formula & symmetry & functional & CBM effective mass [m₀] \\
\hline
ThB₂O₅ & C2/c, monoclinic & r²SCAN & 12.00 \\
Ge(SeO₃)₂ & P2₁/c, monoclinic & r²SCAN & 0.99 \\
C14H12O8S & P-1 & r²SCAN+rVV10 & 3.40 \\
K₃GeF₇ & P4/mbm, tetragonal & r²SCAN & 0.67 \\
Ba₂Pd(OH)₆ & P2₁/c, monoclinic & r²SCAN & 6.40 \\
OsBrCl₄ & P1̄, triclinic & r²SCAN+rVV10 & 19.00 \\
K₄CdF₆ & R3̄c, rhombohedral & r²SCAN & 0.59 \\
Cu2MnHfS4 & I-42m & r²SCAN & 1.50 \\
CuHgPtO₄ & Imma, orthorhombic & r²SCAN & 0.45 \\
Tl₃YU₂Te₆ & C2/m, monoclinic & r²SCAN+rVV10 & 0.64 \\
NdMoReO8 & P21/c & r²SCAN & 4.00 \\
KMoF₆ & Immm, orthorhombic & r²SCAN+U & 21.00 \\